Simulation summary

We ran r2SCAN on r2SCAN+rVV10 geometries on the adsorbed product of the step O-H* + AlCl3 → O-AlCl2* + HCl on amorphous HfO2 with 6.7 OH per nm² (coverage 0.84 per nm²) (remark: one small patch, and a learned potential made the glass; the product may have lower forms) and found that its change in vacuum level on adsorption (after minus before) is 0.95 eV.
We ran r2SCAN on HSE06 geometries on Na at a substitutional site in carbon (C) [Fd-3m, cubic] (charge -1, spin 1, about C2v symmetry, nucleus: Na with 12 C at 1.87 to 2.57 Å, part of the defect, 1.87 Å from the atom with the most spin) and found that its ²³Na NQCC is -8.43 MHz and its atomic spin population (Voronoi partitioning) is 0.102 electrons.
When the band of the O-H stretch of hydrogen-bonded OH bonded to Ga (one mode per cell) at the reacting site after the step O-SnMe3* + H2O → O-SnMe2(OH)* + CH4 (earlier: SnMe4 binds at O-H and loses Me as CH4) on amorphous InGaZnO4 with 6.9 OH/nm² (slab model with a cell area of 1.2 nm²) is calculated with r2SCAN+rVV10 (remark: such values missed their lab check in r2SCAN+rVV10; one small patch, and a learned potential made the glass; the product may have lower forms), the harmonic wavenumber is 3495 cm⁻¹ and the harmonic band position after H → D exchange is 2547 cm⁻¹.
We ran r2SCAN+rVV10 on the reaction O(surface) + 2 HF(g) → 2 F(surface) + H2O(g) on fluorinated anatase TiO2(001) with 4.7 terminal F/nm², after 2:1 F-for-O substitution at 4.7 O/nm² (in-plane supercell area: 1.28 nm2) (remark: not checked against measurements; a rebuilt layer, which a real surface needn't reach) and found that its mean reaction energy between zero coverage and this coverage is -1.51 eV and its average reaction energy from 3.1 per nm² to this coverage is -1.48 eV.
When an Al vacancy in theta-aluminium oxide (4-fold O-coordinated Al site, mean distance 1.77 Å, total magnetic moment 1 μB for q = -2 and 0 μB for q = -3) is calculated with HSE06 (remark: an unsure charge correction; such values missed their lab check), the relaxation energy in charge state -2, from the equilibrium geometry of charge state -3 is 1.38 eV, the dimensionless Huang–Rhys coupling constant S for the defect relaxing in charge state -2 from its charge -3 geometry is 20, the accepting-mode phonon energy ħΩ for charge state -2, along the -2/-3 configuration coordinate is 60 meV, the relaxation energy in charge state -3, from the equilibrium geometry of charge state -2 is 1.50 eV, the dimensionless Huang–Rhys coupling constant S for the defect relaxing in charge state -3 from its charge -2 geometry is 21 and the accepting-mode phonon energy ħΩ for charge state -3, along the -2/-3 configuration coordinate is 65 meV.
When a Ga atom (neighbours O at 1.82, 1.87, 1.88, 1.93 and 2.21 Å; nearest metal Ga at 2.97 Å; 2.5 Å from the defect) at interstitial H (charge +1; as a hydroxyl; nearest metals In at 2.5 Å, Ga at 2.5 Å, In at 2.6 Å, In at 2.7 Å and Zn at 2.8 Å) in amorphous In-Ga-Zn oxide (In:Ga:Zn = 3:1:2) is calculated with LAK ΔSCF on r2SCAN geometries (remark: not checked against measurements; a learned potential made the glass; without the cell's charged background, about 0.2 eV higher per unit of positive charge), the XPS chemical shift ΔE_b of the Ga 2p level relative to its mean in the defect-free film is -0.19 eV.
We ran RPBE on r2SCAN geometries on vacancy-mediated migration of Ga in ruthenium monoaluminide (RuAl) [Pm-3m, cubic] (substitutional on the Al site, paired with V_Al) (remark: not checked against measurements; a structure wasn't relaxed in its final electronic state; an upper bound; activation energies built on it missed their lab check) and found that its activation energy for migration in three dimensions is 2.95 eV and its highest saddle-point energy for solute jumps, relative to the most stable solute–vacancy pair is 2.64 eV.
We ran r2SCAN on an In atom (bonded to 5 O at 2.07 to 2.20 Å) in indium zinc oxide (amorphous, 1 In per 2 Zn) (quenched, defect-free, sample ID 4) (remark: such values missed their lab check, which had only other elements; a learned potential made the glass) and found that its C_Q(¹¹⁵In) is -212 MHz and its quadrupolar asymmetry is 0.46.
When gaseous VCpF (name: (cyclopentadienyl)fluorovanadium) is calculated with B2GP-PLYP-D3(BJ)//ωB97X-D3(BJ) (remark: not checked against measurements; a ground state's spin is unsure; the ion is at best metastable), the vertical detachment energy (VDE) of the anion is 0.25 eV.
When Ge on the Al site in ordered Ga0.75Al0.25P [P-43m, cubic] (atomically ordered alloy, each species in equilibrium with its pure elemental phase) is calculated with HSE06 (remark: not checked against measurements), the formation energy with the Fermi level at midgap is 1.57 eV, the lowest-formation-energy charge state at midgap is 1 e, the formation energy in the +1 charge state with the Fermi level at the valence band maximum is 0.42 eV and the formation energy in the 0 charge state with the Fermi level at the valence band maximum is 2.62 eV.
We ran r2SCAN+rVV10 on Pca2₁ ZrO2 with 12.5% Al on cation sites, compensated by vacancies on 3.12% of O sites (in-plane lattice fixed to the polar phase's (111) plane at 0% biaxial strain, most stable orientation of this phase, one Zr28Al4O62 special quasirandom structure) (remark: the best-oriented polar phase is strongly distorted) and found that its effective coordination of Al atoms is 5.1, its mean bond length at Al sites is 1.892 Å, its effective coordination of Zr atoms is 6.3, its mean bond length at Zr sites is 2.128 Å, its effective coordination of O atoms is 3.1 and its mean bond length at O sites is 2.089 Å.
When Re on B's site in zinc-blende BP [F-43m] is calculated with r2SCAN with HSE06 band edges, the highest stable charge state is 1 e and the lowest thermodynamically stable charge state is 0.00 e.